First-principles data

LiTl(BF$_4$)$_2$ (R$\bar{3}$, #148) was studied in HSE, where its calculated direct gap E$_g$^dir equals 7.63 eV, its calculated E$_g$^SOC equals 6.85 eV and its calculated minimum direct band gap with spin-orbit coupling equals 7.08 eV. Ti$_2$FePtSb$_2$ (I$\bar{4}$2d, #122) was studied in r²SCAN, where its K$_0$ equals 154 GPa. VPd$_9$Bi$_2$ (P4/mmm, #123) was studied in r²SCAN, where its vanadium electric field gradient (V$_{zz}$) equals -2.25 ×10²¹ V/m², its asymmetry parameter of the electric field gradient at V equals 0.00, its modulus of the vanadium nuclear quadrupole coupling e²Qq/h equals 2.83 MHz, its highest pure quadrupole resonance frequency of vanadium equals 0.606 MHz, its bismuth electric field gradient (V$_{zz}$) equals 4.32 ×10²¹ V/m² and its asymmetry parameter of the electric field gradient at Bi equals 0.00. ZnP$_2$S$_6$ (C2/c, #15) was studied in r²SCAN, where its average Bader volume of Zn equals 13.3 Å³, its average Bader volume of P equals 10.5 Å³ and its average Bader volume of S equals 27.4 Å³. Within r2SCAN+U, SrNiCr$_2$O$_8$ (R$\bar{3}$, #148) is found to have a mean-field critical temperature of 11 K and a paramagnetic Curie temperature θ$_p$ of 11 K. K$_2$PbCr$_2$O$_8$ (R$\bar{3}$m, #166) was studied in r²SCAN, where its average Bader volume of K equals 18.0 Å³, its average Bader volume of Pb equals 20.8 Å³, its average Bader volume of Cr equals 7.0 Å³ and its average Bader volume of O equals 15.6 Å³. TiNi$_2$Zn (Fm$\bar{3}$m, #225) was studied in r²SCAN, where its stiffness matrix element C$_{11}$ equals 216 GPa, its stiffness matrix element C$_{12}$ equals 161 GPa and its stiffness matrix element C$_{44}$ equals 104 GPa. Within r²SCAN, Sr$_2$RhSn$_2$ (C2/m, #12) is found to have a N(E$_F$) with SOC of 0.52 per eV per atom.